We ran r²SCAN with semicore states on an O atom (bonded to 1 In, 1 Ga and 1 Zn at 1.81 to 2.10 Å) in amorphous-phase InGaZnO₄ (defect-free, melt-quenched sample 5) (remark: such values missed their lab check; a learned potential made the glass) and found that its ¹⁷O quadrupole coupling C_Q (eQV_zz/h) is 5.81 MHz.